Computed values

β-Ga2O3 in C2/m, N on O's site next to interstitial Li, charge +1, spin 1/2, on the O site with 3 Ga at a mean 1.87 Å, about C1 symmetry, nucleus: Ga with 3 O at 1.84 to 1.87 Å and 1 N at 1.89 Å, 1.89 Å from the atom with the most spin by DD-PBE0 on HSE06 geometries (remark: the isotropic part lacks core polarization) → isotropic ⁶⁹Ga hyperfine coupling a -125 MHz, axial ⁶⁹Ga hyperfine coupling b (A∥ = a + 2b) 2.96 MHz
C-type yttrium oxide, Al(Y)–Al(Y) complex, charge +1, spin 1/2, on the Y site with 6 O at a mean 2.28 Å and the Y site with 6 O at a mean 2.28 Å, about C1 symmetry, nucleus: Y with 6 O at 2.22 to 2.38 Å, 4.68 Å from the atom with the most spin by HSE06 (remark: a lower, rearranged state exists; the isotropic part lacks core polarization) → isotropic ⁸⁹Y hyperfine coupling a -1.79 MHz, axial ⁸⁹Y hyperfine coupling b (A∥ = a + 2b) -0.83 MHz
amorphous In-Ga oxide (In:Ga = 1:5), O atom (bonded to 1 In and 2 Ga; 3.16 Å from the defect) at interstitial H (charge +1; as a hydroxyl; nearest metals Ga at 2.4 Å, Ga at 2.5 Å, Ga at 2.6 Å, Ga at 2.8 Å and Ga at 3.1 Å) by LAK on r2SCAN geometries (remark: such values missed their lab check; a learned potential made the glass; includes a lasting rearrangement of the glass) → quadrupole coupling C_Q of ¹⁷O 5.95 MHz
isolated slab with 6 metal-atom layers built from bulk P21/c Hf0.5Zr0.5O2 in the (001) orientation, Hf and Zr in alternate planes, 2×1 cell, bare, doped with 1 Y for Hf and 1 interstitial H per 53 Å² cell, dopants in the outermost cation layer at the face with the lower vacuum level before doping by PBEsol on r2SCAN+rVV10 geometries (remark: not checked against measurements) → solution energy (taking up bixbyite Y2O3 and H2O and giving off monoclinic HfO2) -1.625 eV per Y, change on doping in the vacuum-level step (face with the higher vacuum level before doping minus face with the lower vacuum level before doping) 0.75 eV
hydrogenated amorphous silicon carbide (SiC:H) with 42% H (modelled as Si40C44H60), reaction Si-CH3 + CH3OH → Si-OCH3 + CH4 of one molecule with one Si-CH3 bond, at one 1.89 Å bond picked as typical, with the attacked Si bonded to 4 C, and the leaving C to 3 H and 1 Si at angles of 111°, 111° and 112° to the bond by r2SCAN+rVV10 (remark: this method missed its lab check on reaction energies; the glass is a bond-switching model) → reaction energy (from the free gas and the empty glass, with the by-product removed to the gas, negative if favourable) -1.18 eV
OH-terminated α-cristobalite SiO2(101) with 4.9 OH nm⁻² as single silanols, reaction O-SiHCl2* + N2O → O-SiCl2(OH)* + N2 (oxidant's insertion; following O-H* + SiHCl3 → O-SiHCl2* + HCl; the grafted Si is bonded to one O of the surface), 1.63 nm² surface cell by HSE06-D3(BJ)//r2SCAN+rVV10 with a ωB97M-V cluster correction (remark: not checked against measurements) → activation barrier (from the adsorbed state) 2.06 eV, transition-state energy (relative to the separated reactants) 1.80 eV, reverse barrier (from the adsorbed products) 6.36 eV, overall barrier (largest rise from any state to a later one, desorption included) 2.06 eV
non-crystalline GeSe2, one H2O molecule, most stable site in a single supercell, center 2.76 Å from the nearest unperturbed host atom, shortest guest–host distance d(H–Se) = 2.35 Å, static by r2SCAN+rVV10 (remark: a learned potential made the glass) → harmonic wavenumber of the guest with the glass held still (7th highest mode) 210 cm-1, harmonic wavenumber of the guest with the glass held still (8th highest mode) 160 cm-1, harmonic wavenumber of the guest with the glass held still (9th highest mode) 90 cm-1
amorphous In-Ga-Zn oxide (In:Ga:Zn = 1:3:6), O atom (bonded to 1 Ga and 3 Zn; 3.65 Å from the defect) at interstitial H (charge +1; as a hydroxyl; nearest metals Zn at 2.2 Å, Zn at 2.4 Å, Ga at 2.4 Å, In at 2.7 Å and Zn at 2.8 Å) by LAK on r2SCAN geometries (remark: such values missed their lab check; a learned potential made the glass) → quadrupole coupling C_Q of ¹⁷O 2.38 MHz
interstitial H near the interface of Al2O3 on cation-terminated In0.5Ga0.5As(001), 0.4 Å into the amorphous Al2O3 from interface 1, the upper cation-terminated (001) face of In0.5Ga0.5As against Al2O3, bonded to 1 O at charge +1, bonded to 1 In at charge -1 by HSE06 (remark: one site in one model) → net spin moment (charge state -1) 0.00 μB, length of the H atom's shortest bond, to In (charge state -1) 1.729 Å, intrinsic atomic orbital (IAO) charge of the H atom (charge state -1) -0.15 e
amorphous indium-gallium oxide (2:1 In:Ga), O atom (bonded to 1 In and 2 Ga; 3.25 Å from the defect) at interstitial H (charge +1; as a hydroxyl; nearest metals Ga at 2.4 Å, In at 2.6 Å, Ga at 2.7 Å, In at 2.7 Å and Ga at 2.8 Å) by r2SCAN (remark: such values missed their lab check; a learned potential made the glass) → quadrupole coupling C_Q of ¹⁷O 5.21 MHz, field-gradient asymmetry η 0.20
HCp adsorbed on the rhodium (100) surface by detailed balance with unit sticking on r2SCAN+rVV10//rev-vdW-DF2 (remark: the same calculation in rev-vdW-DF2 missed its lab check on binding energies) → log10 of the desorption rate constant in s⁻¹ (200 °C) -14.4, log10 of the desorption rate constant in s⁻¹ (300 °C) -8.8, log10 of the desorption rate constant in s⁻¹ (400 °C) -4.9
a free-standing (100) film of 6 cation layers cut from polar orthorhombic (Pca21) ZrO2, polar axis c, with 2 × (O replaced by 2 F) on each face per 26 Å² cell by one-shot HSE06 on r2SCAN+rVV10 orbitals and geometries (remark: not checked against measurements; the bare film is only metastable) → energy change from the bare film (per O replaced by 2 F, taking up HF and giving off H2O, negative if favorable) -1.985 eV, change in ionisation energy from the bare film (from the bulk band edge, mean of both faces) 1.59 eV
the reaction Si3H8* → SiH3SiH2SiH2* + H* on Ni/Si-terminated NiSi(111) precovered with 1.9 dmap per nm², 1.54 nm² cell, dmap: 1-dimethylamino-2-propoxide by harmonic transition-state theory on optB88-vdW//rev-vdW-DF2 (remark: the same calculation in rev-vdW-DF2 missed its lab check on clean surfaces' barriers; the layer rearranges into a lower form than its reference; the layer has a lower arrangement that the search missed; getting through the layer probably has a higher barrier; no saddle, as the path falls straight to the products) → log10 of the backward rate constant in s⁻¹ (300 °C, per site at unit coverages) -0.6
H-terminated Si(110) (one H per surface Si atom), etch step (*Si)(*SiH)2Si• + CH3Cl(g) → (*Si)(*SiH)2SiCl + CH3(g) (the dangling bond taking Cl from CH3Cl), 1.25 nm² supercell by r2SCAN+rVV10 (remark: not checked against measurements) → adsorption energy before reaction (negative if bound) -0.19 eV, reaction energy (from the separated reactants to the separated products) -0.59 eV, reaction energy (from the separated reactants to the adsorbed products, before desorption) -0.68 eV, desorption energy of the gaseous product 0.10 eV
a single Co adatom on bare TaC(100) by RPBE (remark: the same calculation in r2SCAN+rVV10 missed its lab check on metal adatoms; functionals disagree on its spin) → adsorption energy from the free atom (negative if bound) -2.680 eV
RuSi (ruthenium monosilicide) in No. 221, vacancy-assisted Re migration, Ru-site substitutional–vacancy pair, vacancy also on the Ru site by PBEsol on r2SCAN geometries (remark: not checked against measurements) → solute-vacancy binding energy (positive if they attract) -0.12 eV